DFT-PBEsol predicts that Mn₈FeCoZn₂ in I4/mmm, no. 139 (remark: not the ground state; doubtful) has a lowest ω_opt(Γ) (< 0 if imaginary) of 120.2 cm-1.